Calculated properties

Q: What does HSE give for LaAgO₂ (space group P2/c, No. 13)?
A: The energy of formation is -2.2 eV per atom.

Q: What does r2SCAN, of the electrons alone, at long wavelengths give for SnBrF (space group Pnma, No. 62)?
A: The birefringence is 0.105 and the refractive index is 2.012.

Q: What does r2SCAN+U give for KTl3Cu4O4 (space group Cm) (temperature: 300)?
A: The lattice thermal conductivity in its best direction at 300 K by the Boltzmann equation in r2SCAN+U is 0.65 W/(m K), the mean lattice thermal conductivity with one isotope of each element at 300 K by the Boltzmann equation in r2SCAN+U is 0.59 W/(m K), the share of the heat-carrying phonons' scattering that is by four-phonon collisions at 300 K by the Boltzmann equation in r2SCAN+U is 21.3 %, the free path beyond which half of the heat is carried at 300 K by the Boltzmann equation in r2SCAN+U is 5.6 nm, the lattice thermal conductivity along a at 300 K by the Boltzmann equation in r2SCAN+U is 0.61 W/(m K) and the lattice thermal conductivity along b at 300 K by the Boltzmann equation in r2SCAN+U is 0.65 W/(m K).

Q: What does derived from Berry phases for the Born charges (r2SCAN+U) give for Ca4CrTiV2O12 (space group P-1)?
A: The largest principal Born charge of V is 8.61 e.

Task: estimate the GGA-PBEsol result for Al₂₀Si₄P₁₅ (space group Pmma, No. 51).
Answer: net moment 0.0 μB per atom

Q: What does Boltzmann equation in r2SCAN+rVV10 give for WMoS₄ (space group P3̄m1, No. 164) (temperature: 300)?
A: The mean lattice thermal conductivity at 300 K by the Boltzmann equation in r2SCAN is 107.75 W/(m K), the mean width of the phonons, as a share of their frequency, in r2SCAN with dispersion forces at 300 K is 0.2 % and the share of the lattice thermal conductivity that is tunnelling between modes at 300 K by the Boltzmann equation in r2SCAN is 0.16 %.

Q: What does r²SCAN give for LiMgGa (space group Pnma, No. 62)?
A: The energy of formation is -0.2 eV per atom.

Q: What does HSE give for Cs₂Cd₂InAlTe₆ (space group C2, No. 5)?
A: The volume is 40 Å³ per atom.

Q: What does r2SCAN+rVV10 give for Ge₁₃Te₁₀S₃ (space group R3, No. 146) (temperature: 300)?
A: The lattice thermal conductivity in its best direction at 300 K by the Boltzmann equation in r2SCAN is 1.73 W/(m K), the mean lattice thermal conductivity with one isotope of each element at 300 K by the Boltzmann equation in r2SCAN is 1.45 W/(m K), the share of the heat-carrying phonons' scattering that is by four-phonon collisions at 300 K by the Boltzmann equation in r2SCAN is 7.5 %, the free path beyond which half of the heat is carried at 300 K by the Boltzmann equation in r2SCAN is 24.0 nm, the lattice thermal conductivity along a at 300 K by the Boltzmann equation in r2SCAN is 1.73 W/(m K) and the lattice thermal conductivity along b at 300 K by the Boltzmann equation in r2SCAN is 1.73 W/(m K).

Q: What does AMSET without the carriers' screening of phonons (r2SCAN's bands fitted to HSE06's, with spin-orbit coupling) give for Te₂Se (space group P2₁/c, No. 14) (temperature: 300, bands: hse06, carriers: holes, doping: 19)?
A: The Seebeck coefficient with 10¹⁹ holes per cm³ at 300 K by AMSET is 327 μV/K, the peak power factor with holes at 300 K by AMSET is 10.4 μW/(cm K²), the peak power factor with holes at 300 K by AMSET along the best axis is 18.7 μW/(cm K²), the ratio of the best axis's peak power factor with holes at 300 K by AMSET to the worst axis's at that doping is 30.1 and the peak figure of merit with holes at 300 K for an assumed lattice is 0.25.

Q: What does r²SCAN give for Sc₂ZrN₃ (space group Immm, No. 71) (spin-orbit: if heavy)?
A: The phonon-limited resistivity at 300 K along the best direction in r2SCAN, with any correction for spin-orbit coupling is 10.44 μΩ cm, the ratio of the highest to the lowest resistivity by direction in r2SCAN, with any correction for spin-orbit coupling is 1.13, the phonon-limited resistivity at 77 K by Ziman's formula in r2SCAN, with any correction for spin-orbit coupling is 0.42 μΩ cm, the rise of the phonon-limited resistivity with temperature at 300 K is 0.514 % per K, the Drude lifetime of the electrons at 300 K in r2SCAN, with any correction for spin-orbit coupling is 13.8 fs and the plasma energy in r2SCAN, with any correction for spin-orbit coupling is 5.62 eV.

Q: What does strained cells' levels (r2SCAN, without spin-orbit coupling) give for Sr2BiI (space group Fd-3m) (temperature: 900, bands: hse06, carriers: electrons, doping: 19)?
A: The electrons' deformation potential is 2.8 eV.

Q: What does r2SCAN+rVV10 give for In5As3P2 (space group R3m)?
A: The energy of formation is -0.4 eV per atom.

Task: estimate the r2SCAN+rVV10 result for Hg₂SbOF₆ (space group Fd3̄m, No. 227).
Answer: bulk modulus 64 GPa

Q: What does r²SCAN give for HgB₄N₄ (space group P6̄m2, No. 187)?
A: The theoretical band gap is 0.0 eV.

Q: What does r2SCAN, for the best-conducting or the mean polarisation give for Ba₄SrO₄ (space group I4/m, No. 87)?
A: The energy of the lowest plasmon for the best-conducting or the mean polarisation is 1.01 eV.